1. germanium diselenide (I-42d), -1% biaxial strain in the (110) plane: MACE-MPA-0 (machine-learned potential) energy relative to the unstrained cell 0.543 meV/atom, mean in-plane stress, positive in tension -0.304 GPa
2. beta-lead dioxide, +2% biaxial strain in the (001) plane: SCAN+rVV10 energy relative to the unstrained cell 4.909 meV/atom, mean in-plane stress, positive in tension 3.154 GPa
3. Co3Si (P63/mmc), +3% uniaxial strain along [1-100]: GFN1-xTB (tight binding) energy relative to the unstrained cell 6.177 meV/atom, uniaxial stress, positive in tension 5.605 GPa
4. C4H16Cl6N2Pt (Immm), -2.4% uniaxial strain along [100]: r2SCAN+D3(BJ) energy relative to the unstrained cell 0.514 meV/atom, uniaxial stress, positive in tension -0.547 GPa